Computed values

formula; space group; case; theory; remark; result
cubic Ta; Im-3m; vacancy-mediated cadmium diffusion, replacing tantalum, with a tantalum-site vacancy as its partner; r2SCAN; not checked against measurements; "migration barrier in all three dimensions 0.98 eV; maximum saddle-point energy of the dopant-moving jumps, with the lowest dopant–vacancy pair as zero 0.91 eV; solute–vacancy binding energy (positive = attractive) 0.28 eV"
Ti substituting for Al at the Σ9 (221)[1-10] symmetric tilt grain boundary in CsCl-type RuAl; -; 1 solute atom per 0.80 nm²; r2SCAN; "not checked against measurements; the fracture surfaces are metastable"; "change in Griffith work of interfacial separation per solute atom (Rice-Wang, negative if embrittling), solute kept at the site where cleavage finds it 0.32 eV; Δ(2γ_int), solute left at its as-cleaved site 0.06 J/m^2; as-cleaved fracture-surface segregation energy relative to substitutional solute in bulk RuAl (negative = attractive) 0.38 eV"